Computed values

HSE06 hybrid DFT run on pyrite-type stannic oxide, Ir replacing Sn (IrSn), 1 out of 8 finished: substitutional energy = 3.36 eV
r2SCAN meta-GGA run on NaGeP (space group P63mc), (11-20) surface, 3.6 Å film finished: surface energy per unit area = 0.54 J/m2